{"formula": "Ca2CuO2F2", "sg": "I4/mmm", "xc": "optB86b-vdW+U", "DOS within ~0.2 eV of E_F [states/eV per atom]": 0.102}
{"formula": "Zr3GeO8", "sg": "Pmmm", "xc": "SevenNet-0 (machine-learned potential)", "Voigt–Reuss–Hill shear modulus [GPa]": 79.58, "E_Hill [GPa]": 209.8, "VRH Poisson's ratio": 0.319, "longitudinal sound speed in the polycrystalline material [km/s]": 7.546, "v_t (polycrystal) [km/s]": 3.894, "Debye characteristic temperature from elastic data [K]": 559.2}
{"formula": "BaNiGe", "sg": "P4/nmm", "xc": "r²SCAN", "remark": "doubtful", "c-axis Drude plasma frequency [eV]": 1.886}
{"formula": "TiIr5P", "sg": "P4/mmm", "case": "on the lattice of TiPt5P", "xc": "r²SCAN", "mean nearest-neighbour distance [Å]": 2.549, "average first-shell bond length around the Ir site [Å]": 2.651}
{"formula": "RbTlIn2Cl4", "sg": "P2/m", "case": "+3.6% biaxial strain in the (010) plane", "xc": "HSE", "computed VBM–CBM gap [eV]": 2.85}
{"formula": "HgSn", "sg": "Pm-3m", "xc": "HSE03", "volume [Å³/atom]": 26.0}
{"formula": "Cs2NaSbSe4", "sg": "I-42m", "xc": "GGA-PBEsol", "ΔH_f [eV per atom]": -0.81}
{"formula": "Cs4TeSeS4", "sg": "Cm", "xc": "HSE", "hole conductivity effective mass (directional harmonic mean) [m_0]": 4.498, "ΔE_mix vs. Cmc21 Cs2SeS2 and Cmc21 Cs2TeS2 [meV/atom]": 0.296}
{"formula": "PbCd4Se5", "sg": "Imm2", "xc": "GLLB-SC", "hole conductivity effective mass (directional harmonic mean) [m_0]": 2.133}
{"formula": "Ge3Si2", "sg": "R-3m", "case": "+3% biaxial strain in the (0001) plane", "xc": "r²SCAN", "remark": "without LO-TO splitting", "top zone-centre optical mode [cm⁻¹]": 446}
{"formula": "Ti6PdPt", "sg": "Pm-3", "case": "+1.5% biaxial strain in the (110) plane", "xc": "GGA-PBEsol", "DOS within ~0.2 eV of E_F [states/eV per atom]": 1.282, "energy relative to the unstrained structure [meV/atom]": 4.517, "average in-plane normal stress (+ tensile, − compressive) [GPa]": 3.068}
{"formula": "GeSi3", "sg": "P3m1", "case": "-2.4% biaxial strain in the (0001) plane", "xc": "GGA-PBEsol", "volume [Å³/atom]": 19.8}